First-principles data

Task: estimate the DFT (PBE) result for NbRh4 [I4/m].
Answer: ΔHf -0.33 eV per atom

Q: What does Quantum ESPRESSO (PBE, equivalent core) give for the H–Si–NH–Si(O)(O)–F dimer under a strain of −1%?
A: The O(1s) core-electron binding energy shift is 0.06 eV and the 2p core-level shift (CLS) of the right-hand silicon atom is 4.22 eV.

Task: estimate the DD-r²SCANH with spin-orbit coupling result for ZrCl2 [R-3m].
Answer: offset of the lowest direct gap above the band gap computed with DD-r²SCANH 0.63 eV

Q: What does r²SCAN+rVV10 give for Ba3NiRh [P-6m2]?
A: The ΔHf is -0.11 eV per atom.

Q: What does r2SCAN meta-GGA give for ZnLi2S2 [R3m]?
A: The net spin moment is 0.00 Bohr magnetons per atom.

Q: What does rev-vdW-DF2 give for La2BiI2 [R-3m]?
A: The average volume per atom is 39.6 Å^3/atom.

Q: What does r2SCAN meta-GGA give for Os2La2I [P-6m2]?
A: The net spin moment is 0.00 Bohr magnetons per atom.

Task: estimate the HSE06 hybrid DFT result for GaMgRbF6 [F-43m].
Answer: calculated E_gap 8.39 eV

Task: estimate the r2SCAN meta-GGA result for LaPb4KF12 [Cmmm].
Answer: average volume per atom 17.2 Å^3/atom

Q: What does RPBE give for a (131)-oriented NiErSi2 surface [Cmcm]?
A: The RPBE energy of N2 fragments coadsorbed on neighboring sites is -1.11 eV and the DFT-RPBE adsorption energy Ead of molecularly adsorbed N2 is -0.40 eV.

Task: estimate the DFT code (PBE-D3) result for HF with added CF₃CO₂H (15000 Pa, 250 °C) (remark: the pressure is the additive's, beside 1,000 Pa of HF).
Answer: transition state energy ETS with the helper molecule on nitride -0.64 eV, ratio of additive-assisted to total nitride etch rate 0.95, energy of the additive-mediated transition state on the oxide surface 0.03 eV and log10 of the selectivity toward nitride 4.26

Task: estimate the the study of a defect (r²SCAN, along one configuration coordinate) result for a Nb-on-W substitution in W2BiKO8 [C2/c].
Answer: defect Huang-Rhys factor S 18.5

Task: estimate the RPBE result for a (001)-oriented ordered W0.25Mo1.75N3 surface [Cm].
Answer: energy of hydrogen adsorption with the revised Perdew–Burke–Ernzerhof (RPBE) functional -1.73 eV

Q: What does VASP (PBE, full mesh) give for Te in 15 µm of silicon, doped to 1e14 cm⁻³?
A: The depth of the last defect level below the CBM is 0.352 eV and the base-10 logarithm of the dark current density is -16.3 A/cm².

Q: What does r²SCAN+rVV10 give for TiRb2Cl4F2 [C2/m]?
A: The ΔHf is -2.64 eV per atom.

Q: What does r²SCAN+rVV10 give for ZrBiRb3O6 [C2]?
A: The net spin moment is 0.00 Bohr magnetons per atom.